DFT results

Q: What does HISS + transition-state theory with a kT/h prefactor give for a three-Ga-backed N dangling-bond trap near Si<sub>3</sub>N<sub>4</sub> on polar-face GaN (0.9 Å into the GaN from interface 2, the N face, (000-1), of GaN against Si3N4, total charge 0, reaction: N-H → bare N + H on a nearby anion) (remark: one path at one site in one model; not checked against measurements)?
A: The log₁₀ of the forward reaction rate (s⁻¹) including zero-point energy at 125 °C is 6.9, the log₁₀ of the forward reaction rate (s⁻¹) including zero-point energy at 400 °C is 9.6, the common logarithm of the zero-point-corrected back-reaction rate in s⁻¹ at 125 °C is 8.8 and the common logarithm of the zero-point-corrected back-reaction rate in s⁻¹ at 400 °C is 10.7.

Task: estimate the HISS + transition-state theory with a kT/h prefactor result for an O vacancy near the interface of monoclinic HfO2(001) on amorphous SiO2 (0.5 Å into the monoclinic HfO2 from interface 2, total charge +1, reaction: H in the O vacancy → the vacancy + H on a nearby anion) (remark: one path at one site in one model; not checked against measurements).
Answer: log₁₀ of the forward reaction rate (s⁻¹) including zero-point energy at 125 °C -20.5, log₁₀ of the forward reaction rate (s⁻¹) including zero-point energy at 400 °C -6.6, common logarithm of the zero-point-corrected back-reaction rate in s⁻¹ at 125 °C 8.0 and common logarithm of the zero-point-corrected back-reaction rate in s⁻¹ at 400 °C 10.2

Q: What does r²SCAN + transition-state theory with a kT/h prefactor give for an O vacancy near the interface of SiO<sub>2</sub> on both polar faces of 4H-SiC (0.9 Å into the amorphous SiO2 from interface 1, the Si face, (0001), of 4H-SiC against SiO2, total charge 0, reaction: Si-Si + H2O → Si-OH + H-Si) (remark: one path at one site in one model; the bonds that change differ from those named; an end point may not be fully relaxed; more than one step, with one saddle converged; not checked against measurements)?
A: The log₁₀ of the forward reaction rate (s⁻¹) including zero-point energy at 125 °C is -9.5, the log₁₀ of the forward reaction rate (s⁻¹) including zero-point energy at 400 °C is -0.1, the common logarithm of the zero-point-corrected back-reaction rate in s⁻¹ at 125 °C is -13.4 and the common logarithm of the zero-point-corrected back-reaction rate in s⁻¹ at 400 °C is -2.4.

Task: estimate the RPBE + transition-state theory with a kT/h prefactor result for a Ga dangling bond (backed by three N) near the interface of Al2O3 on Al0.25Ga0.75N(0001) (0.9 Å into the Al0.25Ga0.75N from interface 1, the Ga face, (0001), of Al0.25Ga0.75N against Al2O3, total charge 0, reaction: Ga• + HF → Ga-F + H) (remark: one path at one site in one model; the released atom ends up bonded, not free; the reactants have a lower arrangement; not checked against measurements).
Answer: log₁₀ of the forward reaction rate (s⁻¹) including zero-point energy at 125 °C 4.9 and log₁₀ of the forward reaction rate (s⁻¹) including zero-point energy at 400 °C 8.4

Task: estimate the r²SCAN + transition-state theory with a kT/h prefactor result for a regular O atom near the interface of amorphous HfO2 on amorphous InGaZnO4 (0.1 Å into the amorphous InGaZnO4 from interface 2, total charge +1, reaction: O-H → H on another O, sought towards the channel's middle) (remark: one path at one site in one model; not checked against measurements).
Answer: log₁₀ of the forward reaction rate (s⁻¹) including zero-point energy at 125 °C 1.2, log₁₀ of the forward reaction rate (s⁻¹) including zero-point energy at 400 °C 6.2, common logarithm of the zero-point-corrected back-reaction rate in s⁻¹ at 125 °C 0.7 and common logarithm of the zero-point-corrected back-reaction rate in s⁻¹ at 400 °C 5.9

Task: estimate the r²SCAN+rVV10 + transition-state theory with a kT/h prefactor result for an As dangling-bond centre with one As, one Ga and one In neighbour near the interface of Al<sub>2</sub>O<sub>3</sub> and As-terminated In<sub>0.5</sub>Ga<sub>0.5</sub>As(001) (1.3 Å into the In0.5Ga0.5As from interface 1, the upper As-terminated (001) face of In0.5Ga0.5As against Al2O3, total charge 0, reaction: As• + H2 → As-H + H) (remark: one path at one site in one model; the released atom ends up bonded, not free; the reactants have a lower arrangement; not checked against measurements).
Answer: log₁₀ of the forward reaction rate (s⁻¹) including zero-point energy at 125 °C 2.6 and log₁₀ of the forward reaction rate (s⁻¹) including zero-point energy at 400 °C 7.0

Q: What does r²SCAN + transition-state theory with a kT/h prefactor give for Si DB with Si_2O backbonding near the interface of HfO<sub>2</sub>/SiO<sub>2</sub>/Si(001) (0.6 Å into the Si from interface 1, the upper (001) face of Si against SiO2, total charge 0, reaction: Si-F + H2O → Si-OH + HF) (remark: one path at one site in one model; not checked against measurements)?
A: The log₁₀ of the forward reaction rate (s⁻¹) including zero-point energy at 125 °C is -1.4, the log₁₀ of the forward reaction rate (s⁻¹) including zero-point energy at 400 °C is 4.7, the common logarithm of the zero-point-corrected back-reaction rate in s⁻¹ at 125 °C is -21.7 and the common logarithm of the zero-point-corrected back-reaction rate in s⁻¹ at 400 °C is -7.3.

Task: estimate the HSE06 + transition-state theory with a kT/h prefactor result for a Si dangling bond (backed by three Si, a centre of the Pb family) near the interface of SiO<sub>2</sub>/Si(001) (model 2) (1.2 Å into the Si from interface 2, total charge 0, reaction: Si-H + H′2 → Si-H′ + HH′) (remark: one path at one site in one model; the reactants have a lower arrangement; this method missed its lab check).
Answer: log₁₀ of the forward reaction rate (s⁻¹) including zero-point energy at 125 °C -16.7 and log₁₀ of the forward reaction rate (s⁻¹) including zero-point energy at 400 °C -4.4